{"compound": "the gas-phase dissociation TaFCl → TaCl + F", "method": "B2GP-PLYP-D3(BJ)//ωB97X-D3(BJ)", "remark": "not checked against measurements; includes a large, rough spin-orbit shift; a ground state's spin is unsure; spin-contaminated", "BDE(0 K) [eV]": 6.67}
{"compound": "an isolated pair of neutral C and N atoms", "system": "lowest electronic state found, classical scattering by the repulsive part of the potential, by centre-of-mass energy", "method": "scalar-relativistic ωB97M-V", "remark": "not checked against measurements", "diffusion cross-section Q⁽¹⁾ at E = 100 eV [Å²]": 1.13, "diffusion cross-section Q⁽¹⁾ at E = 300 eV [Å²]": 0.580, "diffusion cross-section Q⁽¹⁾ at E = 1000 eV [Å²]": 0.204, "diffusion cross-section Q⁽¹⁾ at E = 3000 eV [Å²]": 0.0664}
{"compound": "gaseous Zn(SMe)", "system": "name: (methanethiolato)zinc", "method": "ωB97X-D3(BJ)", "zinc–sulfur distance [Å]": 2.236}
{"compound": "HF-induced splitting of SiF3-OSiH3 (SiO2 model cluster) at its Si–O bond under aqueous conditions", "system": "associative attack at 1 molar etchant, with 3 more water molecules included explicitly", "method": "LC-ωPBE-D3(BJ)/SMD//B3LYP-D4", "remark": "this method missed its lab check", "overall free-energy barrier ΔG‡ (25 °C, largest climb from the reactants or any earlier minimum) [kJ mol⁻¹]": 37.8, "log10 of the Eyring rate constant per bond (s⁻¹) at 25 °C and 1 M etchant": 6.2}